| Compound | Symmetry | System | Functional | Work function [eV] |
|---|---|---|---|---|
| V5CoPt4 | P4/mmm | (110) surface, 7.5 Å film | r2SCAN | 4.79 |
| BaLa2Zn3 | P4/mmm | (110) surface, 10.7 Å film | optPBE-vdW | 2.98 |
| intermetallic Ta6Co7 | R-3m, rhombohedral | (10-11)-oriented surface, 4.1 Å thick layer | PBEsol | 4.21 |
| FePdAl2 | P4/mmm | (110) surface, 8.3 Å film | PBEsol | 4.88 |
| NbRhNi | Amm2 | (100) surface, 5.8 Å film | HSE06 | 4.26 |
| intermetallic MgY2Rh3 | P-3m1, trigonal | (10-10)-oriented surface, 4.0 Å thick layer | HSE06 | 3.04 |
| yttrium platinum telluride (Y5PtTe4) | I4/mmm, tetragonal | (110)-oriented surface, 11.9 Å thick layer | r2SCAN | 3.10 |
| lanthanum scandium rhodium silicide (LaScRhSi2) | I-4m2, tetragonal | (100)-oriented surface, 6.2 Å thick layer | HISS | 3.64 |